Task: estimate the r2SCAN meta-GGA result for InPdRhLa [P-3m1, no. 164].
Answer: unscreened plasma energy of free electrons 4.12 eV, least unscreened plasma energy over polarisations 3.15 eV, lowest plasmon 11.06 eV, plasmonic quality −ε1/ε2 at 633 nm 0.18, sunlight absorbed by an opaque piece 41 % and daylight through a 10 nm film 32 %

Task: estimate the r2SCAN meta-GGA result for InPd8Ca3 [R3m, no. 160].
Answer: unscreened plasma energy of free electrons 3.19 eV, least unscreened plasma energy over polarisations 2.84 eV, lowest plasmon 8.94 eV, plasmonic quality −ε1/ε2 at 633 nm 0.51, sunlight absorbed by an opaque piece 36 % and daylight through a 10 nm film 29 %

Q: What does r2SCAN meta-GGA give for ScTiRuIr [F-43m]?
A: The unscreened plasma energy of free electrons is 2.24 eV, the lowest plasmon is 13.44 eV, the sunlight absorbed by an opaque piece is 43 %, the daylight through a 10 nm film is 21 % and the mean interband ε2 from 800 to 2500 nm is 42.

Q: What does r2SCAN meta-GGA give for AuCu4Dy [F-43m, no. 216]?
A: The unscreened plasma energy of free electrons is 3.54 eV, the lowest plasmon is 10.24 eV, the sunlight absorbed by an opaque piece is 38 %, the daylight through a 10 nm film is 24 % and the mean interband ε2 from 800 to 2500 nm is 38.

Task: estimate the r2SCAN meta-GGA result for Y4AgZn3 [P4/mmm].
Answer: unscreened plasma energy of free electrons 3.67 eV, least unscreened plasma energy over polarisations 3.34 eV, lowest plasmon 12.20 eV, plasmonic quality −ε1/ε2 at 633 nm 0.04, sunlight absorbed by an opaque piece 46 % and daylight through a 10 nm film 32 %

Task: estimate the r²SCAN+rVV10 result for Sn2InSe4 [I-42d, no. 122].
Answer: unscreened plasma energy of free electrons 2.71 eV, least unscreened plasma energy over polarisations 2.24 eV, lowest plasmon 0.83 eV, width of clear window above plasmon 0.00 eV, sunlight absorbed by an opaque piece 64 % and daylight through a 10 nm film 37 %

Q: What does r2SCAN meta-GGA give for Heusler Cu2TiIn [Fm-3m]?
A: The unscreened plasma energy of free electrons is 4.46 eV, the lowest plasmon is 13.71 eV, the sunlight absorbed by an opaque piece is 53 %, the daylight through a 10 nm film is 41 % and the mean interband ε2 from 800 to 2500 nm is 17.

Task: estimate the r2SCAN meta-GGA result for Ce2Rh6P [Fm-3m].
Answer: unscreened plasma energy of free electrons 2.95 eV, lowest plasmon 12.02 eV, sunlight absorbed by an opaque piece 45 %, daylight through a 10 nm film 15 % and mean interband ε2 from 800 to 2500 nm 36

Task: estimate the r2SCAN meta-GGA result for Al3Nb3Ti2 [Pmmm, no. 47].
Answer: unscreened plasma energy of free electrons 3.33 eV, least unscreened plasma energy over polarisations 3.01 eV, lowest plasmon 18.15 eV, plasmonic quality −ε1/ε2 at 633 nm 0.15, sunlight absorbed by an opaque piece 38 % and daylight through a 10 nm film 22 %

Q: What does r2SCAN meta-GGA give for ScPdSn2 [I4/mmm]?
A: The unscreened plasma energy of free electrons is 5.00 eV, the least unscreened plasma energy over polarisations is 4.18 eV, the lowest plasmon is 13.77 eV, the plasmonic quality −ε1/ε2 at 633 nm is 0.54, the sunlight absorbed by an opaque piece is 32 % and the daylight through a 10 nm film is 21 %.

Q: What does r2SCAN meta-GGA give for AgFe2Ti3 [P4/mmm, no. 123]?
A: The unscreened plasma energy of free electrons is 3.62 eV, the least unscreened plasma energy over polarisations is 1.33 eV, the lowest plasmon is 13.78 eV, the plasmonic quality −ε1/ε2 at 633 nm is 0.11, the sunlight absorbed by an opaque piece is 42 % and the daylight through a 10 nm film is 25 %.

Q: What does r2SCAN meta-GGA give for PtRhTa6 [Pm-3, no. 200]?
A: The unscreened plasma energy of free electrons is 2.95 eV, the lowest plasmon is 22.82 eV, the sunlight absorbed by an opaque piece is 35 %, the daylight through a 10 nm film is 11 % and the mean interband ε2 from 800 to 2500 nm is 55.

Q: What does r2SCAN meta-GGA give for Pt2NiSc2 [Immm, no. 71]?
A: The unscreened plasma energy of free electrons is 3.82 eV, the least unscreened plasma energy over polarisations is 3.04 eV, the lowest plasmon is 11.10 eV, the plasmonic quality −ε1/ε2 at 633 nm is 0.05, the sunlight absorbed by an opaque piece is 43 % and the daylight through a 10 nm film is 24 %.

Task: estimate the r2SCAN meta-GGA result for Al2ZnAuCa [I4mm, no. 107].
Answer: unscreened plasma energy of free electrons 6.35 eV, least unscreened plasma energy over polarisations 6.13 eV, lowest plasmon 12.72 eV, plasmonic quality −ε1/ε2 at 633 nm 0.32, sunlight absorbed by an opaque piece 33 % and daylight through a 10 nm film 26 %

Task: estimate the r2SCAN meta-GGA result for ordered Hf0.75Ti0.25Si [Pm, no. 6].
Answer: unscreened plasma energy of free electrons 2.73 eV, least unscreened plasma energy over polarisations 2.67 eV, lowest plasmon 18.93 eV, sunlight absorbed by an opaque piece 45 %, daylight through a 10 nm film 27 % and width of hyperbolic range 0.00 eV

Q: What does r2SCAN meta-GGA give for RhYbGe [Pnma, no. 62]?
A: The unscreened plasma energy of free electrons is 2.54 eV, the least unscreened plasma energy over polarisations is 1.89 eV, the lowest plasmon is 15.47 eV, the plasmonic quality −ε1/ε2 at 633 nm is 0.12, the sunlight absorbed by an opaque piece is 45 % and the daylight through a 10 nm film is 35 %.